First-principles data

When a (100)-oriented surface of PdTl$_2$Br$_2$Cl$_4$ (I4/mmm) (13.9 Å thick film) is calculated with DFT-PBEsol, the electron affinity is 6.19 eV.
When the (100) surface of GaAl2P2Sb (I-4m2) (6.0 Å film) is calculated with HLE16, the electron affinity is 5.65 eV.
We ran DFT-PBEsol on Pd at the Ag position in AgBC$_4$N$_4$ (P$\bar{4}$3m) (site fraction 1/4) (remark: doubtful) and found that its calculated maximum gap around the Fermi energy is 1.576 eV.
When a neutral vacant Sc site in ScGaAlN$_3$ (Cmc2$_1$) (supercell size: 24 atoms, reference: pure elements) is calculated with mBEEF (remark: doubtful: it includes the strain energy of another functional's geometry), the ΔE$_f$ is 8.70 eV.
When Sr at the Ba position (site 2 of 2) in Ba$_3$ScZr$_2$O$_9$ (P$\bar{3}$m1) (site fraction 1/6) is calculated with DFT (r2SCAN), the electronic DOS in a window of about ±0.4 eV centered on the Fermi energy is 0.621 states/eV per atom.
When AgInTe$_2$ (I$\bar{4}$2d) is calculated with DFT (LDA), the calculated energy gap is 0.00 eV. Measurements on AgInTe2 (I-42d) find a band gap of 1.0 eV (approximate).
When Ag at the Mg position in MgCd$_2$HgSe$_4$ (I$\bar{4}$2m) (site fraction 1/4) is calculated with hybrid DFT (HSE06) (remark: doubtful: it includes the strain energy of another functional's geometry), the energy of substitution is 3.46 eV.
When Cl at the Se position (site 1 of 8) in Cd$_7$ZnSe$_8$ (Cm) (site fraction 1/16) is calculated with DFT (r2SCAN), the calculated maximum gap around the Fermi energy is 0.977 eV and the calculated occupied-unoccupied gap is 0.000 eV.